First-principles data

Task: estimate the SevenNet-l3i5 (machine-learned potential) result for intermetallic PdGaAl (I4mm).
Answer: lowest zone-centre optic mode frequency (negative when imaginary) 133.4 cm-1